{"compound": "ZnSiN₂(010) on SrO(100)", "method": "r2SCAN+rVV10", "separation work [J/m²]": 2.15, "minimum interfacial distance [Å]": 1.75, "potential step due to the interface dipole [eV]": 4.33}
{"compound": "Ir(110) on Rh₂P(110)", "method": "r2SCAN+rVV10", "separation work [J/m²]": 4.68, "minimum interfacial distance [Å]": 2.38, "contact potential V_c [eV]": 0.118}
{"compound": "Pt(111)/BaF₂(110) (fluorite type) stack", "method": "r2SCAN+rVV10", "remark": "this method failed a lab check: a work of adhesion's change between two substrates", "ideal work of separation (W_sep) [J/m²]": 0.480, "interfacial work of adhesion (bounded above by 2γ of the metal) [J/m²]": 0.483, "Young contact angle θ_Y [degrees]": 140}
{"compound": "SnSe₂(0001) on CaF₂(111)", "method": "r2SCAN+rVV10", "separation work [J/m²]": 0.306, "minimum interfacial distance [Å]": 3.39, "potential step due to the interface dipole [eV]": -0.218}
{"compound": "Mg(0001) on NaYS₂(101̄4)", "method": "r2SCAN+rVV10", "remark": "this method failed a lab check: work of separation", "separation work [J/m²]": 0.464}
{"compound": "V₃B₂(100) on NdOBr(001)", "method": "r2SCAN+rVV10", "remark": "this method failed a lab check: work of separation", "separation work [J/m²]": 0.748}
{"compound": "Ni₃Sn₄(001) on Cu(110), lattice match 2", "method": "r2SCAN+rVV10", "separation work [J/m²]": 2.44, "minimum interfacial distance [Å]": 2.31, "contact potential V_c [eV]": -0.134}
{"compound": "Pm-3m TmAu(100) on Fm-3m TaN(100)", "method": "r2SCAN+rVV10", "separation work [J/m²]": 2.84, "minimum interfacial distance [Å]": 2.31, "contact potential V_c [eV]": 0.589}
{"compound": "Ag(111) on BaAl₂O₄(0001)", "method": "r2SCAN+rVV10", "remark": "this method failed a lab check: work of separation", "separation work [J/m²]": 0.992}
{"compound": "TiSe₂(0001) on K(110), lattice match 2", "method": "r2SCAN+rVV10", "separation work [J/m²]": 1.16, "minimum interfacial distance [Å]": 2.99, "contact potential V_c [eV]": 3.05}
{"compound": "Mg₂Si(111) on BeSiN₂(010)", "method": "r2SCAN+rVV10", "separation work [J/m²]": 1.30, "minimum interfacial distance [Å]": 1.99, "potential step due to the interface dipole [eV]": -1.68}
{"compound": "BaO(100) on Bi₂O₂Se(112)", "method": "r2SCAN+rVV10", "separation work [J/m²]": 0.788, "minimum interfacial distance [Å]": 2.18, "potential step due to the interface dipole [eV]": -1.95}